Simulation summary

manganese nickel antimonide Mn₃Ni₁₂Sb (P4/mmm, tetragonal), (114) slab
functional: r2SCAN
γ_surf: 1.9 J/m^2

GeVTe6 (C2/m), (201) surface
functional: r²SCAN+rVV10
γ_surf: 0.2 J/m^2